[PBE] PdAuAgCd in R-3m, #166, pressurized to 5 GPa: lattice constant a = 4.585 Å, lattice constant c = 22.48 Å, density = 12.75 g/cm³, mean distance to the nearest neighbour = 2.793 Å, mean distance from the Cd site to its 8 nearest neighbours = 2.808 Å
[PBE+U] RbCrGeO4 in P63: lattice constant a = 5.465 Å, lattice constant c = 9.843 Å
[PBE+U] Sr11Gd3In3As12 in R3: lattice constant a = 13.12 Å, lattice constant c = 16.86 Å
[r2SCAN] SnO₂ in C222₁, #20: lattice constant a = 5.709 Å, lattice constant b = 9.856 Å, lattice constant c = 9.689 Å, density = 3.672 g/cm³, mean distance to the nearest neighbour = 1.931 Å, shortest distance from Sn to another atom = 1.918 Å [measured: SnO2 (cassiterite, P42/mnm): density 6.9 g/cm³ (average for mineral)]
[PBE] Ti₃Nb₃Al₂C₄ in P3m1, #156: lattice constant a = 3.119 Å, lattice constant c = 18.75 Å, density = 5.512 g/cm³, mean distance to the nearest neighbour = 2.264 Å
[PBE] TaNBr in Cmmm, #65, pressurized to 8 GPa: lattice constant a = 6.682 Å, lattice constant b = 9.471 Å, lattice constant c = 3.138 Å, density = 9.193 g/cm³, mean distance to the nearest neighbour = 2.215 Å, shortest distance from Ta to its first shell of neighbours = 1.999 Å
[PBE] Al₄P₂AsSb in Pmm2, #25, pressurized to 3 GPa: lattice constant a = 4.001 Å, lattice constant b = 8.017 Å, lattice constant c = 5.655 Å, density = 3.355 g/cm³, mean distance to the nearest neighbour = 2.421 Å, shortest distance from Al to its first shell of neighbours = 2.390 Å
[rev-vdW-DF2] MoWTe₄ in C2/m, #12, uniaxial [010] strain of +2.4%: lattice constant a = 28.67 Å, lattice constant b = 3.621 Å, lattice constant c = 6.094 Å, density = 8.491 g/cm³, mean distance to the nearest neighbour = 2.728 Å, shortest distance from W to its first shell of neighbours = 2.728 Å
[r2SCAN] HgZn₂S₃ in P3m1, #156, +0.5% isotropic strain within the (0001) plane: lattice constant a = 3.928 Å, lattice constant c = 19.52 Å, density = 5.443 g/cm³, mean distance to the nearest neighbour = 2.380 Å, shortest distance from S to its first shell of neighbours = 2.320 Å, longest distance from S to its first shell of neighbours = 2.532 Å
[PBE] TaW₄GeSi₉ in I4mm, #107: lattice constant a = 3.250 Å, lattice constant c = 39.93 Å, density = 9.781 g/cm³, mean distance to the nearest neighbour = 2.628 Å, shortest distance from Ta to its first shell of neighbours = 2.671 Å, longest distance from Ta to its first shell of neighbours = 2.702 Å
[PBE] CuAu-ordered Ga2PAs in P-4m2: lattice constant a = 3.977 Å, lattice constant c = 5.624 Å, density = 4.581 g/cm³, mean distance to the nearest neighbour = 2.421 Å
[PBEsol] Sc₃In₂N₅ in I4/mmm, #139, -0.75% isotropic strain within the (110) plane: lattice constant a = 3.209 Å, lattice constant c = 22.62 Å, density = 6.193 g/cm³, mean distance to the nearest neighbour = 2.217 Å, shortest distance from N to its first shell of neighbours = 2.172 Å, longest distance from N to its first shell of neighbours = 2.333 Å